RhCo2 (space group C2/m, #12) by GGA-PBEsol => shortest Rh–neighbor distance in the first coordination shell 2.511 Å, first-shell Rh bond distance (max.) 2.626 Å